first intermediate on the reaction profile for Ge-O bond breaking in water with HF as the etchant (GeO2 represented by the Ge(OH)3-OGeH3 cluster), 3 further explicit waters, etchant at 1 mol/L, associative path; at this point: adduct
functional: B3LYP-D4/C-PCM
Ge-O distance (bond to the leaving group): 1.868 Å
Ge-F distance (new bond): 1.892 Å
angle between the new bond and the bond to the leaving group: 179 degrees

second intermediate in the aqueous cleavage of the Ge-O bond of GeH2(SiH3)-OH (a cluster model of SiGe) by F⁻, 3 further explicit waters, etchant at 1 mol/L, associative path; at this point: adduct
functional: B3LYP-D4/C-PCM
Ge-O distance (bond to the leaving group): 2.314 Å
Ge-F distance (new bond): 1.902 Å
angle between the new bond and the bond to the leaving group: 176 degrees

gaseous Ge(dmae)2, dmae: 2-dimethylaminoethoxo
functional: PBE0-D3(BJ)
Ge-O distance (centre to ligand): 1.871 Å
Ge-N distance (centre to ligand): 2.396 Å
intrinsic atomic orbital charge on the central Ge: 0.66 e
Bader charge on the central Ge: 1.25 e

the second transition state in the aqueous cleavage of the Ge-O bond of Ge(OH)3-OSi(OH)3 (a cluster model of SiGe's oxide) by HF, 3 further explicit waters, etchant at 1 mol/L, associative path; at this point: H transfer
functional: B3LYP-D4/C-PCM
Ge-O distance (bond to the leaving group): 1.975 Å
magnitude of the imaginary frequency: 367 cm-1

the third transition state in the aqueous cleavage of the Ge-O bond of Ge(OH)3-OSiH3 (a cluster model of SiGe's oxide) by H3PO4, 3 further explicit waters, etchant at 1 mol/L, associative path; at this point: Ge-O breaks
functional: B3LYP-D4/C-PCM
Ge-O distance (bond to the leaving group): 2.576 Å
magnitude of the imaginary frequency: 62 cm-1

the first intermediate in the aqueous cleavage of the Ge-O bond of Ge(OH)3-OSi(OH)3 (a cluster model of SiGe's oxide) by H3PO4, 3 further explicit waters, etchant at 1 mol/L, associative path; at this point: adduct
functional: B3LYP-D4/C-PCM
Ge-O distance (bond to the leaving group): 1.789 Å

first intermediate in the aqueous cleavage of the Ge-O bond of Ge(OH)3-OGe(OH)3 (a cluster model of GeO2) by HF with H3O⁺, 3 further explicit waters, etchant at 1 mol/L, its parts already together, associative path; at this point: adduct
functional: B3LYP-D4/C-PCM
Ge-O distance (bond to the leaving group): 1.801 Å
Ge-F distance (new bond): 1.939 Å
angle between the new bond and the bond to the leaving group: 89 degrees

the first intermediate in the aqueous cleavage of the Ge-O bond of Ge(OH)3-OGe(OH)3 (a cluster model of GeO2) by acetic acid, 3 further explicit waters, etchant at 1 mol/L, associative path; at this point: adduct
functional: B3LYP-D4/C-PCM
Ge-O distance (bond to the leaving group): 1.796 Å

second transition state for Ge–O bond cleavage in the GeO2 cluster model GeCl2(OH)-OGeH3 by HF and H3O⁺ in aqueous solution, 3 further explicit waters, etchant at 1 mol/L, its parts already together, associative path; at this point: H transfer
functional: B3LYP-D4/C-PCM
Ge-O distance (bond to the leaving group): 1.819 Å
magnitude of the imaginary frequency: 547 cm-1

the second intermediate in the aqueous cleavage of the Ge-O bond of Ge(OH)3-OH by HF with H3O⁺, 3 further explicit waters, etchant at 1 mol/L, its parts already together, associative path; at this point: adduct
functional: B3LYP-D4/C-PCM
Ge-O distance (bond to the leaving group): 1.795 Å
Ge-F distance (new bond): 1.833 Å
angle between the new bond and the bond to the leaving group: 94 degrees

fourth transition state in the aqueous cleavage of the Ge-O bond of Ge(OGeH3)(OH)2-OGeH3 (a cluster model of GeO2) by water, 3 further explicit waters, in pure water, associative path; at this point: Ge-O breaks
functional: B3LYP-D4/C-PCM
Ge-O distance (bond to the leaving group): 2.408 Å
magnitude of the imaginary frequency: 80 cm-1

first transition state in the aqueous cleavage of the Ge-O bond of Ge(OH)2F-OGe(OH)3 (a cluster model of GeO2) by H2O2 (keeping its O-O bond), 3 further explicit waters, etchant at 1 mol/L, associative path; at this point: Ge-O forms and H transfer
functional: B3LYP-D4/C-PCM
Ge-O distance (bond to the leaving group): 1.754 Å
magnitude of the imaginary frequency: 46 cm-1
Ge-O distance (forming bond): 2.916 Å
angle between the forming bond and the bond to the leaving group: 72 degrees

GeO2 model cluster Ge(OH)3-OGe(OH)3 at the first transition state of its germanium–oxygen bond cleavage by NH3 in aqueous medium, 3 further explicit waters, etchant at 1 mol/L, associative path; at this point: Ge-N forms
functional: B3LYP-D4/C-PCM
Ge-O distance (bond to the leaving group): 1.774 Å
magnitude of the imaginary frequency: 146 cm-1
Ge-N distance (forming bond): 2.818 Å
angle between the forming bond and the bond to the leaving group: 79 degrees

gaseous Ge(O)Me, name: methyloxogermanium
functional: ωB97X-D3(BJ)
Ge-O distance: 1.647 Å
Ge-C distance: 2.000 Å
C-Ge-O angle: 115 degrees

the first transition state in the aqueous cleavage of the Ge-O bond of Ge(OH)3-OH by HF, 3 further explicit waters, etchant at 1 mol/L, associative path; at this point: Ge-F forms and 2 H transfers
functional: B3LYP-D4/C-PCM
Ge-O distance (bond to the leaving group): 1.790 Å
magnitude of the imaginary frequency: 139 cm-1
Ge-F distance (forming bond): 2.394 Å
angle between the forming bond and the bond to the leaving group: 175 degrees

third transition state in the aqueous cleavage of the Ge-O bond of Ge(OH)3-OGeH3 (a cluster model of GeO2) by F⁻, 3 further explicit waters, etchant at 1 mol/L, associative path; at this point: Ge-O breaks
functional: B3LYP-D4/C-PCM
Ge-O distance (bond to the leaving group): 2.589 Å
magnitude of the imaginary frequency: 38 cm-1

third transition state of the Ge-O cleavage reaction in the aqueous etching of GeO2 by H3PO4 (modeled with the Ge(OH)3-OGeH3 cluster), 3 further explicit waters, etchant at 1 mol/L, associative path; at this point: Ge-O breaks
functional: B3LYP-D4/C-PCM
Ge-O distance (bond to the leaving group): 2.491 Å
magnitude of the imaginary frequency: 79 cm-1

first intermediate in the aqueous cleavage of the Ge-O bond of Ge(OH)2F-OSiH3 (a cluster model of SiGe's oxide) by F⁻, 3 further explicit waters, etchant at 1 mol/L, associative path; at this point: adduct
functional: B3LYP-D4/C-PCM
Ge-O distance (bond to the leaving group): 1.789 Å

second intermediate in the aqueous cleavage of the Ge-O bond of Ge(OH)3-OH by F⁻, 3 further explicit waters, etchant at 1 mol/L, associative path; at this point: adduct
functional: B3LYP-D4/C-PCM
Ge-O distance (bond to the leaving group): 2.018 Å
Ge-F distance (new bond): 1.856 Å
angle between the new bond and the bond to the leaving group: 173 degrees

the second transition state in the aqueous cleavage of the Ge-O bond of Ge(OH)3-OSiH3 (a cluster model of SiGe's oxide) by HF2⁻ with NH4⁺, 3 further explicit waters, etchant at 1 mol/L, its parts already together, associative path; at this point: H transfer
functional: B3LYP-D4/C-PCM
Ge-O distance (bond to the leaving group): 1.969 Å
magnitude of the imaginary frequency: 31 cm-1

first intermediate in the aqueous cleavage of the Ge-O bond of Ge(OH)3-OGeH3 (a cluster model of GeO2) by water, 3 further explicit waters, in pure water, associative path; at this point: adduct
functional: B3LYP-D4/C-PCM
Ge-O distance (bond to the leaving group): 1.780 Å

first intermediate in the aqueous cleavage of the Ge-O bond of GeCl2(OH)-OGeH3 (a cluster model of GeO2) by HF with H3O⁺, 3 further explicit waters, etchant at 1 mol/L, its parts already together, associative path; at this point: adduct
functional: B3LYP-D4/C-PCM
Ge-O distance (bond to the leaving group): 1.793 Å
Ge-F distance (new bond): 1.858 Å
angle between the new bond and the bond to the leaving group: 90 degrees

second intermediate in the aqueous cleavage of the Ge-O bond of Ge(OH)3-OSiH3 (a cluster model of SiGe's oxide) by HF with H3O⁺, 3 further explicit waters, etchant at 1 mol/L, its parts already together, associative path; at this point: adduct
functional: B3LYP-D4/C-PCM
Ge-O distance (bond to the leaving group): 1.999 Å
Ge-F distance (new bond): 1.849 Å
angle between the new bond and the bond to the leaving group: 180 degrees

gaseous GeOBr, name: bromooxogermanium
functional: ωB97X-D3(BJ)
Ge-O distance: 1.650 Å
Ge-Br distance: 2.316 Å
Br-Ge-O angle: 120 degrees

TS3 (aqueous Ge–O cleavage by HF2⁻, Ge(OH)2F-OGe(OH)3 cluster model of GeO2), 3 further explicit waters, etchant at 1 mol/L, associative path; at this point: H transfer
functional: B3LYP-D4/C-PCM
Ge-O distance (bond to the leaving group): 1.956 Å
magnitude of the imaginary frequency: 481 cm-1

the third intermediate in the aqueous cleavage of the Ge-O bond of GeCl3-OGeH3 (a cluster model of GeO2) by OH⁻, 3 further explicit waters, etchant at 1 mol/L, associative path; at this point: adduct
functional: B3LYP-D4/C-PCM
Ge-O distance (bond to the leaving group): 2.023 Å

GeO2 model cluster Ge(OH)3-OGe(OH)3 at the first transition state of its germanium–oxygen bond cleavage by HBr in aqueous medium, 3 further explicit waters, etchant at 1 mol/L, its parts already together, associative path; at this point: Ge-Br forms
functional: B3LYP-D4/C-PCM
Ge-O distance (bond to the leaving group): 1.806 Å
magnitude of the imaginary frequency: 42 cm-1
Ge-Br distance (forming bond): 3.056 Å
angle between the forming bond and the bond to the leaving group: 179 degrees

the third transition state in the aqueous cleavage of the Ge-O bond of Ge(OH)3-OGeH3 (a cluster model of GeO2) by HF with H3O⁺, 3 further explicit waters, etchant at 1 mol/L, its parts already together, associative path; at this point: Ge-O breaks
functional: B3LYP-D4/C-PCM
Ge-O distance (bond to the leaving group): 2.928 Å
magnitude of the imaginary frequency: 45 cm-1

third transition state of the Ge-O cleavage reaction in the aqueous etching of GeO2 by H3PO4 (modeled with the GeF3-OGe(OH)3 cluster), 3 further explicit waters, etchant at 1 mol/L, associative path; at this point: 2 H transfers
functional: B3LYP-D4/C-PCM
Ge-O distance (bond to the leaving group): 1.928 Å
magnitude of the imaginary frequency: 441 cm-1

second transition state in the aqueous cleavage of the Ge-O bond of Ge(OH)3-OSi(OH)3 (a cluster model of SiGe's oxide) by F⁻, 3 further explicit waters, etchant at 1 mol/L, associative path; at this point: Ge-O breaks
functional: B3LYP-D4/C-PCM
Ge-O distance (bond to the leaving group): 2.984 Å
magnitude of the imaginary frequency: 54 cm-1

the fourth transition state in the aqueous cleavage of the Ge-O bond of GeCl3-OGeH3 (a cluster model of GeO2) by water, 3 further explicit waters, in pure water, associative path; at this point: Ge-O breaks
functional: B3LYP-D4/C-PCM
remark: the vibrations don't confirm a saddle
Ge-O distance (bond to the leaving group): 2.572 Å
magnitude of the imaginary frequency: 9 cm-1

second transition state in the aqueous cleavage of the Ge-O bond of GeH3-OH by HF, 3 further explicit waters, etchant at 1 mol/L, associative path; at this point: 2 H transfers
functional: B3LYP-D4/C-PCM
Ge-O distance (bond to the leaving group): 1.970 Å
magnitude of the imaginary frequency: 241 cm-1